DFT results

formula	functional	remark	Em of the F–vacancy complex on Rh sites, ∥ [1-10] [eV]	Em of the F–vacancy complex on Rh sites, ∥ [33-2] [eV]	activation energy for migration of interstitial F along [1-10] [eV]	activation energy for migration of interstitial F along [33-2] [eV]
grain-boundary diffusion of F along the Σ11 (113)[1-10] symmetric tilt boundary of fcc Rh	RPBE	the same calculation in r2SCAN missed its lab check	1.34	1.86	0.21	0.71